Simulation summary

r²SCAN+rVV10 run on 1T-ZrS2 monolayer, free-standing, with one top-side S point vacancy and one Co atom, landing site when arriving from above (remark: the spin state depends on the k-mesh) finished: Hirshfeld atomic spin moment, Co = 1.99 μB, total magnetization = 3 μB